Calculated properties

Formula; Symmetry; System; Theory; Result
intermetallic Ti2FeAl3(10-10) slab; P6_3/mmc; 4.4 Å slab; HSE; "DOS within ~0.2 eV of E_F 0.299 states/eV per atom; near-E_F spin polarization 12.05 %; highest spin magnetic moment among all atomic sites 2.499 μB"
RuCo4Si5; P4/mmm; (110) surface, 8.0 Å film; HSE; DOS within ~0.2 eV of E_F 0.307 states/eV per atom
hafnium cobalt germanide Hf3CoGe2; Pnma; (001) surface, 10.3 Å slab; r2SCAN+rVV10; DOS within ~0.2 eV of E_F 0.653 states/eV per atom
plutonium boride PuB12; Fm-3m; (001) surface, 3.7 Å slab; HSE; "DOS within ~0.2 eV of E_F 0.229 states/eV per atom; near-E_F spin polarization 11.86 %; highest spin magnetic moment among all atomic sites 4.652 μB"
intermetallic Ru5RhPt2(11-20) slab; P3m1; 4.1 Å slab; GGA-PBEsol; DOS within ~0.2 eV of E_F 1.726 states/eV per atom
intermetallic TiTaPtAl3; Amm2; -; r2SCAN+SOC; DOS within ~0.2 eV of E_F 0.427 states/eV per atom
intermetallic Y2CoAl(110) slab; P4/mmm; 4.8 Å slab; HSE; "DOS within ~0.2 eV of E_F 0.432 states/eV per atom; highest spin magnetic moment among all atomic sites 1.927 μB"
intermetallic Sc4PdIn3(110) slab; P4/mmm; 4.6 Å slab; GGA-PBEsol; DOS within ~0.2 eV of E_F 1.145 states/eV per atom
intermetallic WIr2Ga; -; slab cut parallel to the (110) plane, ~10 Å thick, outermost Ga replaced by Al; GGA-PBEsol; DOS within ~0.2 eV of E_F 0.644 states/eV per atom
SrLa4Pt4; -; (100) film, about 10 Å thick (on the ordered crystal's own axes); HISS; DOS within ~0.2 eV of E_F 0.510 states/eV per atom
BaPt4Si4; -; (100) film, about 13 Å thick (on the ordered crystal's own axes), with Cu for the outermost Pt; GGA-PBEsol; DOS within ~0.2 eV of E_F 0.285 states/eV per atom
Fe2Pd8Al; C2/m; (100) surface, 19.8 Å film; GGA-PBEsol; "DOS within ~0.2 eV of E_F 0.672 states/eV per atom; near-E_F spin polarization -49.14 %; highest spin magnetic moment among all atomic sites 3.345 μB"
niobium nitride Nb4N5; I4/m; (110) surface, 14.5 Å slab; GGA-PBEsol; DOS within ~0.2 eV of E_F 0.208 states/eV per atom
Ni4AgAl5; P4/mmm; -; r2SCAN+rVV10; DOS within ~0.2 eV of E_F 0.356 states/eV per atom
HfNi2Si2; P4/nmm; (100) surface, 5.5 Å film; HSE; DOS within ~0.2 eV of E_F 0.420 states/eV per atom
intermetallic PtCu4(001) slab; I4/m; 7.4 Å slab; SOGGA; DOS within ~0.2 eV of E_F 0.358 states/eV per atom